Simulation summary

1. Bi [Cmcm]: r2SCAN+rVV10 Bi 6s orbital occupancy per atom 1.9, mean energy of the filled bismuth 6s states measured from the Fermi level -10.71 eV, Bi 6p orbital occupancy per atom 3.1, mean energy of the filled bismuth 6p states measured from the Fermi level -2.50 eV
2. C10H28Cl2N2O2S2 [P-1]: r2SCAN+rVV10 C 2p orbital occupancy per atom 3.1, occupied C 2p band centre relative to the VBM -4.91 eV, H 1s orbital occupancy per atom 0.6, occupied H 1s band centre relative to the VBM -5.49 eV, O 2p orbital occupancy per atom 4.9, occupied O 2p band centre relative to the VBM -2.82 eV
3. Fr5AuPoO2 [P4/mmm]: r2SCAN+rVV10 Au 5d orbital occupancy per atom 9.4, occupied Au 5d band centre relative to the VBM -3.61 eV, Po 6p orbital occupancy per atom 5.2, occupied Po 6p band centre relative to the VBM -1.17 eV, O 2p orbital occupancy per atom 5.3, occupied O 2p band centre relative to the VBM -1.84 eV
4. Pd6BiSe [R-3m]: r²SCAN Se 4p orbital occupancy per atom 4.2, mean energy of the filled selenium 4p states measured from the Fermi level -5.02 eV
5. C8H5NO3 [P21/c]: r2SCAN+rVV10 N 2p orbital occupancy per atom 3.2, occupied N 2p band centre relative to the VBM -4.14 eV
6. KPaO2Se [P4mm]: r²SCAN O 2p orbital occupancy per atom 4.6, occupied O 2p band centre relative to the VBM -3.21 eV, Se 4p orbital occupancy per atom 4.7, occupied Se 4p band centre relative to the VBM -0.90 eV
7. Ru5Zn2B4 [Pbam]: r²SCAN Ru 4d orbital occupancy per atom 7.3, mean energy of the filled ruthenium 4d states measured from the Fermi level -2.98 eV, Zn 3d orbital occupancy per atom 10, mean energy of the filled zinc 3d states measured from the Fermi level -7.02 eV, B 2p orbital occupancy per atom 2.4, mean energy of the filled boron 2p states measured from the Fermi level -4.59 eV
8. Y2FeRhAl4 [Amm2]: r²SCAN Y 4d orbital occupancy per atom 2.1, mean energy of the filled yttrium 4d states measured from the Fermi level -2.26 eV, Fe 3d orbital occupancy per atom 6.8, mean energy of the filled iron 3d states measured from the Fermi level -2.30 eV, Rh 4d orbital occupancy per atom 8.5, mean energy of the filled rhodium 4d states measured from the Fermi level -2.90 eV